Calculated properties

Within GGA-PBEsol, rhombohedral NaFe2BiO6 in R3, #146 (spins ferromagnetic) is found to have a net magnetization of 0.63 μ_B/atom.
Within GGA-PBEsol, orthorhombic SnHg3Se2Te2 in Cmm2, #35 is found to have a bulk modulus of 29 GPa.
Within GFN1-xTB (tight binding), tetragonal Pd8Li in I4/mmm, #139 is found to have a bulk modulus of 126 GPa.
trigonal ScSiSe3 in P-31m, #162 was studied in r²SCAN+D3(BJ)+SOC (remark: doubtful), where its effective mass of electrons equals 0.93 m_e.
Within HSE, delta-SnAu in P63/mmc is found to have a computed VBM–CBM gap of 0.00 eV. Experiment gives it a band gap of 0 eV (B8_1, a metal, no gap).
cubic HfPt2Al in Fm-3m, #225 was studied in GGA-PBEsol, where its enthalpy of formation equals -1.00 eV/atom.
tetragonal Pd2AgSn in P4/mmm, #123 was studied in r²SCAN, where its volume per atom equals 16.9 Å3/atom.
Within HSE, orthorhombic Pb3STe2 in Immm, #71 (+1.5% biaxial strain in the (010) plane) is found to have a longest Pb bond length in the first coordination shell of 3.319 Å and a strain perpendicular to the (010) plane of -0.245 %.